We ran r²SCAN+rVV10 on the etch step (*O)TiF3 + HF(g) + H2O(g) → *OH + H2O(g) + TiF4(g) (HF breaking the last Ti-O back bond, with H2O as the proton's relay; once the site has reacted with 2 HF; Ti in place of the reacting Si atom; the site also has a dative bond to *OH) on low-cristobalite SiO2(101) carrying 4.9 single silanol (≡Si–OH) sites per nm² (A_cell = 1.63 nm²) and found that its product O-H bond length (new bond) is 0.97 angstrom.